DFT results

Task: estimate the LAK result for IrPdCuAl in F-43m (+0.5% uniaxial strain parallel to [110]).
Answer: mean density of states in a window of roughly ±0.2 eV centred on E_F 0.355 states/eV per atom and average Fermi velocity 5.813 10⁵ m/s

Task: estimate the DFT (LDA) result for CoB in Pnma.
Answer: mean density of states in a window of roughly ±0.2 eV centred on E_F 0.188 states/eV per atom

Q: What does DFT (r2SCAN) give for La3Ga2 in I4/mmm (+3% biaxial strain in the (001) plane, other dimensions held)?
A: The mean density of states in a window of roughly ±0.2 eV centred on E_F is 1.232 states/eV per atom, the strain energy per atom is 13.86 meV/atom and the half-trace of the in-plane stress tensor (compression negative) is 2.377 GPa.

Q: What does DFT (PBEsol) give for CuInSb in P3m1?
A: The mean density of states in a window of roughly ±0.2 eV centred on E_F is 0.413 states/eV per atom, the average Fermi velocity is 10.73 10⁵ m/s, the Hill shear modulus is 14.67 GPa, the isotropic Young's modulus in the Voigt–Reuss–Hill (VRH) scheme is 40.56 GPa, the C11 is 85.03 GPa and the C12 is 44.31 GPa.

Task: estimate the DFT (r2SCAN) result for Ca2Au in Cmce (+1% uniaxial strain parallel to [100]).
Answer: mean density of states in a window of roughly ±0.2 eV centred on E_F 0.743 states/eV per atom

Task: estimate the hybrid DFT (HSE06) result for AgAl4 in R-3m (-1% uniaxial strain parallel to [11-20]).
Answer: mean density of states in a window of roughly ±0.2 eV centred on E_F 0.253 states/eV per atom, strain energy per atom 0.932 meV/atom and uniaxial stress σ (positive in tension) -1.575 GPa

Q: What does DFT (PBEsol) give for V2Ag in Fmmm?
A: The mean density of states in a window of roughly ±0.2 eV centred on E_F is 0.901 states/eV per atom, the average Fermi velocity is 2.800 10⁵ m/s, the Hill shear modulus is 47.27 GPa, the isotropic Young's modulus in the Voigt–Reuss–Hill (VRH) scheme is 129.3 GPa, the direction-averaged ω_p is 4.438 eV and the directionally averaged resistivity–mean free path product is 10.16 10⁻¹⁶ Ω m².

Q: What does DFT (PBEsol) give for Nb2Al in I4/mmm (on the lattice of Nb2In)?
A: The mean density of states in a window of roughly ±0.2 eV centred on E_F is 1.080 states/eV per atom and the average Fermi velocity is 2.948 10⁵ m/s.

Q: What does DFT (PBEsol) give for TaNbCu3Al3 in P4mm?
A: The mean density of states in a window of roughly ±0.2 eV centred on E_F is 0.508 states/eV per atom, the Hill shear modulus is 68.50 GPa, the isotropic Young's modulus in the Voigt–Reuss–Hill (VRH) scheme is 177.9 GPa, the C11 is 212.8 GPa, the C12 is 122.3 GPa and the C13 is 112.3 GPa.

Task: estimate the DFT (r2SCAN) result for Ir3Cu in P4/mmm.
Answer: mean density of states in a window of roughly ±0.2 eV centred on E_F 0.696 states/eV per atom, average Fermi velocity 5.395 10⁵ m/s, direction-averaged ω_p 7.018 eV, ω_p (basal plane) 7.290 eV, Drude plasma energy ħω_p along the c axis 6.439 eV and directionally averaged resistivity–mean free path product 6.542 10⁻¹⁶ Ω m²

Task: estimate the DFT (PBEsol) result for CaAl2SiSn in P3m1.
Answer: mean density of states in a window of roughly ±0.2 eV centred on E_F 0.211 states/eV per atom, Hill shear modulus 24.67 GPa, isotropic Young's modulus in the Voigt–Reuss–Hill (VRH) scheme 64.37 GPa, C11 97.56 GPa, C12 48.93 GPa and C13 31.99 GPa

Task: estimate the DFT (PBEsol) result for Ta2AlCo5 in C222 (+1.2% uniaxial strain parallel to [100]).
Answer: mean density of states in a window of roughly ±0.2 eV centred on E_F 0.923 states/eV per atom, spin polarisation near the Fermi level -27.10 %, largest single-site spin moment (m_max) 0.802 Bohr magnetons, strain energy per atom 1.551 meV/atom and uniaxial stress σ (positive in tension) 3.318 GPa

Task: estimate the r2SCAN-L result for Nb2Os in P-3m1.
Answer: mean density of states in a window of roughly ±0.2 eV centred on E_F 0.425 states/eV per atom

Task: estimate the MS-B86bl result for NbMo3 in Immm (at 8 GPa).
Answer: mean density of states in a window of roughly ±0.2 eV centred on E_F 0.484 states/eV per atom and average Fermi velocity 7.716 10⁵ m/s

Q: What does GAM give for ZrNi2Ge in P63/mmc?
A: The mean density of states in a window of roughly ±0.2 eV centred on E_F is 0.672 states/eV per atom.

Task: estimate the DFT (PBEsol) result for K2TiRuC6 in Fm-3m.
Answer: mean density of states in a window of roughly ±0.2 eV centred on E_F 0.472 states/eV per atom